At the r²SCAN level, the F_i-Si_Ga associate in GaN (gallium nitride) (charge 0, Cs symmetry, local vibrational mode: the 5th highest of 10 found about its light atoms, mostly of atoms other than the defect's Si and F) (remark: further local modes may be missing; may lie within the host's longitudinal optical band) shows a mode kinetic energy fraction on N at 2.34 Å from the defect's F of 0.23, a fraction of the mode's kinetic energy on an N atom 1.83 Å from the defect's Si (larger fraction of 2 such atoms) of 0.19, a mode kinetic energy fraction on N at 2.33 Å from the defect's F of 0.16, a fraction of the mode's kinetic energy on an N atom 1.83 Å from the defect's Si (smaller fraction of 2 such atoms) of 0.08 and a fractional contribution of the defect's silicon atom to the kinetic energy of the mode of 0.07.